Simulation summary

hybrid DFT (HSE06) gives W2Co3Al (Cmmm) (-1.2% biaxial strain in the (001) plane) a density of states within about 0.2 eV of the Fermi energy of 0.357 states/eV per atom, a strain energy E_s of 5.986 meV per atom and a mean in-plane stress σ_∥ (positive = tensile) of -6.253 GPa.
BLYP gives Sr3MgO (Pm-3m) a density of states within about 0.2 eV of the Fermi energy of 0.771 states/eV per atom.